Computed values

According to DFT (r2SCAN), Rb$_{3}$LaAc$_{2}$O$_{6}$ [C2/m, #12] has a calculated band gap of 3.7 eV. According to hybrid DFT (HSE06), CdMnCr$_{4}$S$_{8}$ [F$\bar{4}$3m, #216] has a calculated band gap of 2.0 eV. According to hybrid DFT (HSE06), Cs$_{6}$H$_{3}$ClF$_{2}$ [C2/m, #12] has a calculated band gap of 4.2 eV. At the hybrid DFT (HSE06) level, AlC$_{3}$NS$_{2}$Cl$_{5}$ [P$\bar{1}$, #2] shows a calculated band gap of 1.4 eV. At the DFT (r2SCAN) level, Ti$_{4}$AuC$_{3}$ [P6$_{3}$/mmc, #194] shows a calculated band gap of 0.0 eV. According to hybrid DFT (HSE06), Ca$_{5}$Ge$_{2}$P$_{6}$ [Pbam, #55] has a calculated band gap of 0.5 eV. According to DFT (r2SCAN), Mg$_{2}$Rh$_{3}$P [R$\bar{3}$m, #166] has a calculated band gap of 0.0 eV. According to hybrid DFT (HSE06), Sm$_{3}$Tb(PO$_{4}$)$_{4}$ [Cm, #8] (remark: 4f levels left out) has a calculated band gap of 7.6 eV. According to DFT (r2SCAN), Sc$_{3}$AlO$_{6}$ [Cmc2$_{1}$, #36] has a calculated band gap of 4.7 eV. According to hybrid DFT (HSE06), TlTmSe$_{2}$ [R$\bar{3}$m, #166] (remark: 4f levels left out) has a calculated band gap of 1.6 eV. At the DFT (r2SCAN) level, Nb2W3Mo2 [C2/m] shows a calculated band gap of 0.0 eV. According to DFT (r2SCAN), EuCuF$_{6}$ [R$\bar{3}$, #148] has a calculated band gap of 0.9 eV.